First-principles data

HfZrCS in P-6m2, No. 187 / WC / calculated band gap 0.00 eV